Density: theory against experiment

### SrMg2Sb2 (P-3m1)
| source | value | notes |
|---|---|---|
| PBE | 4.093 g/cm³ | calculated |
| r2SCAN | 4.15 g/cm³ | calculated |
| PBEsol | 4.246 g/cm³ | calculated |
| measured | 4.2 g/cm³ | Al2CaSi2 type, X-ray density |

### KBBF (KBe2(BO3)F2)
| source | value | notes |
|---|---|---|
| PBE | 2.285 g/cm³ | calculated |
| HSE06 | 2.35 g/cm³ | calculated |
| measured | 2.4 g/cm³ | single crystal |
| measured | 2.41 g/cm³ | single crystal |

### VN (Fm-3m)
| source | value | notes |
|---|---|---|
| PBEsol | 6.386 g/cm³ | calculated |
| LDA | 6.51 g/cm³ | calculated |
| measured | 6.04 g/cm³ | rocksalt, X-ray density |
| measured | 6.102 g/cm³ | B1 rock-salt, calculated from X-ray lattice constant |
| measured | 6.1 g/cm³ | face-centred cubic |
| measured | 6.13 g/cm³ | face-centred cubic |

### NH4HF2 (Pmna)
| source | value | notes |
|---|---|---|
| r2SCAN+rVV10 | 1.61 g/cm³ | calculated |
| measured | 1.5 g/cm³ | solid, 298 K |
| measured | 1.51 g/cm³ | solid |
| measured | 1.52 g/cm³ | solid, 293 K |

### monoclinic Ni3Se4
| source | value | notes |
|---|---|---|
| PBE | 6.923 g/cm³ | calculated |
| r2SCAN | 6.87 g/cm³ | calculated |
| PBEsol | 7.304 g/cm³ | calculated |
| measured | 6.88 g/cm³ | wilkmanite |
| measured | 6.96 g/cm³ | wilkmanite, X-ray density |

### epsilon-Cu3Sn (Pmmn)
| source | value | notes |
|---|---|---|
| r2SCAN+rVV10 | 9.29 g/cm³ | calculated |
| PBEsol | 9.269 g/cm³ | calculated |
| r2SCAN | 9.153 g/cm³ | calculated |
| measured | 8.9 g/cm³ | orthorhombic Cu3Ti type |

### KMg4(PO4)3 (Pnnm)
| source | value | notes |
|---|---|---|
| r2SCAN | 2.9 g/cm³ | calculated |
| measured | 2.898 g/cm³ | orthorhombic, X-ray density |

### Ba3YB9O18 (P63/m)
| source | value | notes |
|---|---|---|
| r2SCAN | 3.87 g/cm³ | calculated |
| measured | 3.89 g/cm³ | calculated from X-ray cell |